Al2 As1 Ga1 N2 (I-4m2, No. 119) by PET-OMat-S (machine-learned potential) -> Hill shear modulus 53.76 GPa, modulus of elasticity (Hill average) 140.2 GPa, elastic stiffness constant C$_{11}$ 162.1 GPa, elastic stiffness constant C$_{12}$ 101.1 GPa, elastic stiffness constant C$_{13}$ 91.45 GPa, elastic stiffness constant C$_{33}$ 179.0 GPa
Pt2 Si1(101) surface (I4/mmm, No. 139), 9.9 Å film by PBEsol (remark: doubtful: it includes the strain energy of another functional's geometry) -> surface formation energy 1.47 J/m^2
Al3 Ga1 In2 O12 Sc2 (R3, No. 146) by SevenNet-0 (machine-learned potential) -> ΔH$_f$ -2.61 eV per atom
GeBi2Te4 (R3m), sheet, 2 layers by HSE06 (remark: doubtful: the step to a band edge, which was taken from another method's bands, may not hold here) -> work function φ 5.75 eV
C11b WSi$_2$(001) surface, 7.8 Å film by revPBE -> mean density of states in a window of roughly ±0.2 eV centred on E$_F$ 0.586 states/eV per atom
Mg4Sn2SiGeN8 (P1) by r2SCANh -> theoretical band gap 3.35 eV
Cd1 Hg1 S1 Se1 (R3m, No. 160), under -3% of biaxial strain in the (0001) plane (on the ordered crystal's own axes) by LDA -> theoretical electronic gap between occupied and empty levels 0.000 eV
WMo2S3Se3 (Cm), sheet, 1 layer by PBE+D3(BJ) -> mean nearest-neighbour (NN) spacing 2.445 angstrom, vertical height h between the lowest and highest atoms 3.443 angstrom, unit-cell edge length a 3.218 angstrom, lattice parameter b 16.71 angstrom
As2 Ga4 In1 P3(010) surface (Cm, No. 8), 7.9 Å film by LDA (remark: doubtful: it includes the strain energy of another functional's geometry) -> surface formation energy 0.82 J/m^2
proustite Ag$_3$AsS$_3$, Sb substituting for As, 1 in 4 by PBEsol -> substitution energy -0.27 eV
ordered NbAs$_{0.5}$P$_{0.5}$(010) surface (Imm2, No. 44), 5.1 Å film by r2SCAN -> mean density of states in a window of roughly ±0.2 eV centred on E$_F$ 0.781 states/eV per atom
Sb7 Se1 Si4 Sr6 (P1, No. 1), far pair by rev-vdW-DF2 (remark: doubtful: it includes the strain energy of another functional's geometry) -> E$_{int}$ of the pair (< 0 for attraction) -0.012 eV